First-principles data

When a neutral H interstitial in CaF2 in P-62m (27-atom cell) is calculated with DFT-LDA, the total spin magnetic moment of the cell is 1 μ_B and the maximum site-projected spin moment is 0.502 μ_B.

We ran r2SCAN+rVV10 on a neutral oxygen vacancy in monoclinic H4FeO2Br2 in C2/m (36-atom cell) and found that its total spin magnetic moment of the cell is 16 μ_B and its maximum site-projected spin moment is 3.515 μ_B.